Cd2ZnSeSTe (C2, #5) by B1WC (remark: doubtful: it includes the strain energy of another functional's geometry) => mixing energy relative to Cd2ZnS2Te and Cd2ZnSe2Te in the Imm2 structure 0.134 meV/atom